Computed values

[DFT (r2SCAN)] BGe2Li2Ru2 (#107): calculated VBM–CBM gap = 0.0 eV
[DFT (PBEsol)] samarium monosulphide (#225) (remark: 4f moments left out): net magnetization = 0.0 μB per atom
[r2SCAN+rVV10] Au2O4Sn (#1): formation enthalpy = -0.8 eV/atom
[DFT (r2SCAN)] Co3VY (#156): crystal density = 7.43 g/cm3, energy relative to competing phases = 124 meV per atom, cohesion energy = 4.62 eV/atom, total density of states (TDOS) at EF = 0.82 per eV per atom
[DFT (r2SCAN)] NbCoC (P4/nmm): compression modulus = 236 GPa
[DFT (r2SCAN)] orthorhombic SnTi3: compression modulus = 117 GPa
[DFT (r2SCAN)] Fe2MnV4 (#65): maximum atomic magnetic moment μ_max = 2.56 μB, net magnetization = 0.19 T, magnitude of the spin polarisation P at the Fermi energy = 13 %
[DFT (r2SCAN)] C2Mo2Ta (#194): net magnetization = 0.0 μB per atom
[r2SCAN+U] FeIn4O10Sb (#6): atomic volume = 12 A^3/atom
[r2SCAN+U] HfMoO4 (P-4m2) (remark: the magnetic order is undecided): maximum atomic magnetic moment μ_max = 1.34 μB, net magnetization = 0.37 T, E(lowest non-FM order) − E(FM) = 0.0 meV per magnetic atom
[DFT (r2SCAN)] Cr3Cu3Nb4 (#123) (remark: the magnetic order is undecided): maximum atomic magnetic moment μ_max = 2.29 μB, net magnetization = 0.21 T, magnitude of the spin polarisation P at the Fermi energy = 12 %
[DFT (r2SCAN)] magnesium dimolybdate (#14): compression modulus = 33 GPa
[hybrid DFT (HSE06)] Li6MgI8 (Fm-3m): calculated VBM–CBM gap = 4.5 eV
[DFT (r2SCAN)] AlB4Y (#191): compression modulus = 181 GPa
[DFT (r2SCAN)] Au6MnZn (#12): formation enthalpy = -0.2 eV/atom
[DFT (r2SCAN)] YNbCo (Pnma): crystal density = 6.97 g/cm3, energy relative to competing phases = 65 meV per atom, cohesion energy = 5.11 eV/atom, total density of states (TDOS) at EF = 0.86 per eV per atom
[r2SCAN+rVV10] Ni4Pd (#71): crystal density = 9.95 g/cm3, energy relative to competing phases = 43 meV per atom, cohesion energy = 4.78 eV/atom, total density of states (TDOS) at EF = 1.19 per eV per atom
[r2SCAN+DMFT at 600 K with a fixed double counting] FeGeMo (#62), double counting: fixed, bands: r2scan, kelvin: 600: spectral weight on magnetic ions normalised to the total at the poorer edge of the DMFT energy gap, assigned 0 if there is no gap or a broad band sets it = 0.00 %
[r2SCAN+U] α-PbO2-type manganese difluoride: maximum atomic magnetic moment μ_max = 4.23 μB, net magnetization = 0.00 T, E(lowest non-FM order) − E(FM) = -18 meV per magnetic atom; vs lab value: MnF2 (rutile, P42/mnm): ordered moment = 5 μB (for Mn)
[DFT (r2SCAN)] CoMn3 (#63): maximum atomic magnetic moment μ_max = 3.59 μB, net magnetization = 1.01 T, magnitude of the spin polarisation P at the Fermi energy = 6 %, E(lowest non-FM order) − E(FM) = -245 meV per magnetic atom
[DFT (r2SCAN)] HfLa2O4 (#227): atomic volume = 17 A^3/atom
[r2SCAN+U] Nd4Cu5O11 (C2/m): shear modulus G = 52 GPa, modulus of elasticity in tension = 137 GPa
[DFT (r2SCAN)] Ag3O3Sc (#167): atomic volume = 15 A^3/atom
[PBEsol+DMFT at 600 K with a fixed double counting] Fe9Si (#166), double counting: fixed, bands: pbesol, kelvin: 600: spectral weight on magnetic ions normalised to the total at the poorer edge of the DMFT energy gap, assigned 0 if there is no gap or a broad band sets it = 0.00 %, DMFT average long-lived local moment per Fe atom = 1.68 μB
[r2SCAN+rVV10] Ga2Pt2Te5 (#156): atomic volume = 26 A^3/atom
[DFT (r2SCAN)] Ba3P4Ru2 (#4): crystal density = 5.19 g/cm3, energy relative to competing phases = 19 meV per atom, cohesion energy = 4.71 eV/atom, total density of states (TDOS) at EF = 0.19 per eV per atom
[r2SCAN+U] NiO4Ta (#109): compression modulus = 190 GPa
[r2SCAN+rVV10] BeGa2P4Si (#82): net magnetization = 0.0 μB per atom
[DFT (r2SCAN)] CaSn8 (#164): net magnetization = 0.0 μB per atom
[DFT (r2SCAN)] Be7C2N2 (#115): shear modulus G = 150 GPa, modulus of elasticity in tension = 361 GPa
[DFT (r2SCAN)] SbTi2 (#139): net magnetization = 0.0 μB per atom
[derived from DFT (r2SCAN)] F6GeTi (#146): starting DFT (r2SCAN) gap for G0W0 = 3.89 eV